With G0W0@ωB97X-D3(BJ)//ωB97X-D3(BJ), we obtain for gaseous WOCl4(AsH3) (name: (arsine)tetrachlorooxotungsten) (remark: not checked against measurements) an EB of occupied level 7 (numbered from the HOMO, degenerate levels grouped) of 14.0 eV, an EB of occupied level 8 (numbered from the HOMO, degenerate levels grouped) of 14.2 eV, an EB of occupied level 9 (numbered from the HOMO, degenerate levels grouped) of 14.6 eV, an EB of occupied level 10 (numbered from the HOMO, degenerate levels grouped) of 14.9 eV, an EB of occupied level 11 (numbered from the HOMO, degenerate levels grouped) of 14.9 eV and an EB of occupied level 12 (numbered from the HOMO, degenerate levels grouped) of 15.1 eV. Calculations on gaseous WF (name: tungsten monofluoride) with G0W0@ωB97X-D3(BJ)//ωB97X-D3(BJ) (remark: not checked against measurements) yield an EB of occupied level 7 (numbered from the HOMO, degenerate levels grouped) of 34.8 eV. With G0W0@ωB97X-D3(BJ)//ωB97X-D3(BJ), we obtain for gaseous As(NH2)(OtBu)2 (name: aminobis(tert-butoxy)arsine) an EB of occupied level 7 (numbered from the HOMO, degenerate levels grouped) of 12.4 eV, an EB of occupied level 8 (numbered from the HOMO, degenerate levels grouped) of 12.7 eV, an EB of occupied level 9 (numbered from the HOMO, degenerate levels grouped) of 13.1 eV, an EB of occupied level 10 (numbered from the HOMO, degenerate levels grouped) of 13.3 eV, an EB of occupied level 11 (numbered from the HOMO, degenerate levels grouped) of 14.0 eV and an EB of occupied level 12 (numbered from the HOMO, degenerate levels grouped) of 14.3 eV. With G0W0@ωB97X-D3(BJ)//ωB97X-D3(BJ), we obtain for gaseous PH(NEtMe)2 (name: bis(ethylmethylamino)phosphine) an EB of occupied level 7 (numbered from the HOMO, degenerate levels grouped) of 14.0 eV, an EB of occupied level 8 (numbered from the HOMO, degenerate levels grouped) of 14.5 eV, an EB of occupied level 9 (numbered from the HOMO, degenerate levels grouped) of 15.0 eV, an EB of occupied level 10 (numbered from the HOMO, degenerate levels grouped) of 15.3 eV, an EB of occupied level 11 (numbered from the HOMO, degenerate levels grouped) of 16.0 eV and an EB of occupied level 12 (numbered from the HOMO, degenerate levels grouped) of 16.5 eV. Calculations on gaseous Se(NHMe)(NEtMe) (name: (ethylmethylamido)(methylamido)selenium) with G0W0@ωB97X-D3(BJ)//ωB97X-D3(BJ) yield an EB of occupied level 7 (numbered from the HOMO, degenerate levels grouped) of 13.6 eV, an EB of occupied level 8 (numbered from the HOMO, degenerate levels grouped) of 14.4 eV, an EB of occupied level 9 (numbered from the HOMO, degenerate levels grouped) of 15.0 eV, an EB of occupied level 10 (numbered from the HOMO, degenerate levels grouped) of 15.4 eV, an EB of occupied level 11 (numbered from the HOMO, degenerate levels grouped) of 15.8 eV and an EB of occupied level 12 (numbered from the HOMO, degenerate levels grouped) of 16.5 eV. With G0W0@ωB97X-D3(BJ)//ωB97X-D3(BJ), we obtain for gaseous ZrBr4 (name: zirconium tetrabromide) (remark: not checked against measurements) an EB of occupied level 7 (numbered from the HOMO, degenerate levels grouped) of 38.7 eV. With G0W0@ωB97X-D3(BJ)//ωB97X-D3(BJ), we obtain for gaseous Si(nPr)F3 (name: trifluoro(propyl)silane) an EB of occupied level 7 (numbered from the HOMO, degenerate levels grouped) of 15.4 eV, an EB of occupied level 8 (numbered from the HOMO, degenerate levels grouped) of 15.9 eV, an EB of occupied level 9 (numbered from the HOMO, degenerate levels grouped) of 16.6 eV, an EB of occupied level 10 (numbered from the HOMO, degenerate levels grouped) of 16.7 eV, an EB of occupied level 11 (numbered from the HOMO, degenerate levels grouped) of 17.3 eV and an EB of occupied level 12 (numbered from the HOMO, degenerate levels grouped) of 18.1 eV. Calculations on gaseous YEt2(OH) (name: diethyl(hydroxo)yttrium) with G0W0@ωB97X-D3(BJ)//ωB97X-D3(BJ) (remark: not checked against measurements) yield an EB of occupied level 7 (numbered from the HOMO, degenerate levels grouped) of 14.8 eV, an EB of occupied level 8 (numbered from the HOMO, degenerate levels grouped) of 15.2 eV, an EB of occupied level 9 (numbered from the HOMO, degenerate levels grouped) of 15.2 eV, an EB of occupied level 10 (numbered from the HOMO, degenerate levels grouped) of 15.5 eV, an EB of occupied level 11 (numbered from the HOMO, degenerate levels grouped) of 19.5 eV and an EB of occupied level 12 (numbered from the HOMO, degenerate levels grouped) of 23.8 eV.